1. the gas-phase reaction BiH2(NEt2) → BiH3 + EtN=CHMe: transition-state theory on r²SCAN-D4//PBE0-D3(BJ) (remark: not checked against measurements) log10 of the high-pressure-limit rate constant in s⁻¹ at 200 °C -11.8, log10 of the high-pressure-limit rate constant in s⁻¹ at 300 °C -7.4, log10 of the high-pressure-limit rate constant in s⁻¹ at 400 °C -4.2
2. gas-phase reaction Pb(NEtMe)4 → Pb(NHMe)(NEtMe)3 + C2H4: transition-state theory on ωB97M-V//PBE0-D3(BJ) (remark: not checked against measurements) log10 of the high-pressure-limit rate constant in s⁻¹ at 200 °C -15.2, log10 of the high-pressure-limit rate constant in s⁻¹ at 300 °C -10.2, log10 of the high-pressure-limit rate constant in s⁻¹ at 400 °C -6.7